DFT results

crystal; space group; system; functional; remark; defect formation energy [eV]
Mg2NiAg; Fm-3m; neutral Ni vacancy, 32-atom cell, from the pure elements; DFT-LDA; -; 0.20
YHBrI; -; neutral Br vacancy in a sheet, 36-atom cell, from the pure elements; DFT-LDA; doubtful: it includes the strain energy of another functional's geometry; 4.17
InScRb2Cl6; R-3, No. 148; H_i^{0}, 30-atom cell, from the pure elements; WC; doubtful: it includes the strain energy of another functional's geometry; 1.59
PtSnSSe3; P3m1, No. 156; Vac_Sn^{0}, 24-atom cell, from the pure elements; rev-vdW-DF2; -; 3.67
Ag2PdF6; P-31m, No. 162; Vac_F^{0}, 27-atom cell, from the pure elements; r²SCAN; -; 2.82
FeNi2GeO6; R3; neutral Ge interstitial, 40-atom cell, from the pure elements; r²SCAN; doubtful; -1.88
ordered Ga0.75Al0.25P0.625Sb0.375; R3m, No. 160; Vac_Al^{0} (site 2 of 2), 48-atom cell, from the pure elements; r2SCAN+D4+SOC; doubtful: it includes the strain energy of another functional's geometry; 1.91
PdPt6Mg; Fm-3m, No. 225; H_i^{0}, 32-atom cell, from the pure elements; HSE; doubtful: it includes the strain energy of another functional's geometry; 0.28
BaHf4S8; R-3m; neutral Hf vacancy (site 2 of 2), 26-atom cell, from the pure elements; rev-vdW-DF2; -; 5.61
AlCa2GeAs; P-1, No. 2; Vac_As^{0}, 30-atom cell, from the pure elements; SCAN+rVV10; doubtful: it includes the strain energy of another functional's geometry; 3.24
AgRh2Se4; I41/amd, No. 141; Rh_i^{0}, 28-atom cell, from the pure elements; r2SCAN+rVV10; doubtful: it includes the strain energy of another functional's geometry; 0.87
Sc5Pd4Ge6; C2/m; neutral Ne interstitial, 30-atom cell, from the pure elements; GGA-PBEsol; -; 2.87
Nb2Y2C3; P-1, No. 2; Nb_i^{0}, 35-atom cell, from the pure elements; GGA-PBEsol; -; 4.19
BiAcNa2Se4; P2/m, No. 10; Vac_Na^{0} (site 2 of 2), 32-atom cell, from the pure elements; r²SCAN; -; 3.09
Ga3SiCN3; Pm, No. 6; Vac_C^{0}, 32-atom cell, from the pure elements; r²SCAN; -; 4.77
Mn2TaS6; C2/m, No. 12; Vac_S^{0} (next to 3 Mn), 27-atom cell, from the pure elements; PET-OMat-S (machine-learned potential); doubtful: it includes the strain energy of another functional's geometry; 1.30
ordered Sc0.125In0.75Ga0.125N; C2/m, No. 12; Vac_N^{0} (site 2 of 4), 32-atom cell, from the pure elements; r²SCAN; doubtful; 1.92
Sn3Pb3S4Se2; P3m1, No. 156; Vac_Pb^{0} (site 1 of 3), 36-atom cell, from the pure elements; HSE; doubtful: it includes the strain energy of another functional's geometry; 1.34
CrW3V4; P4/mmm, No. 123; Va_V^{0} (14-fold site), 32-atom cell, from the pure elements; DFT-LDA; doubtful: it includes the strain energy of another functional's geometry; 4.31
Cd5PbS3Te3; Cm, No. 8; Pb_Cd^{0} (site 4 of 5), 36-atom cell, from the pure elements; r²SCAN; -; 0.63
Cd2GeSe4; I-42m, No. 121; Ge_Cd^{0}, 35-atom cell, from the pure elements; PET-MAD-S 1.6+D3(BJ) (machine-learned potential); -; 1.99
Au3Pd4Ti; I4/mmm, No. 139; Au_Ti^{0}, 32-atom cell, from the pure elements; PET-OMat-S (machine-learned potential); -; 1.87
ordered In0.2Al0.8P0.4As0.6; I-4m2, No. 119; Al_As^{0} (next to 2 Al and 2 In), 30-atom cell, from the pure elements; HSE; doubtful: it includes the strain energy of another functional's geometry; 3.54
Sn2Si4C5Ge; P2, No. 3; Vac_C^{0} (site 1 of 3), 24-atom cell, from the pure elements; MACE-MPA-0 (machine-learned potential); -; -1.23